Task: estimate the r2SCAN meta-GGA result for an O atom (bonded to 3 In; 3.18 Å from the defect) at interstitial H (charge +1; as a hydroxyl; nearest metals In at 2.8 Å, In at 2.8 Å, Ga at 2.8 Å, In at 2.9 Å and Ga at 2.9 Å) in InGaZnO$_4$ in a low-density amorphous state at 4.75 g/cm³ (remark: such values missed their lab check; a learned potential made the glass).
Answer: quadrupole coupling C_Q of ¹⁷O 5.47 MHz and field-gradient asymmetry η 0.66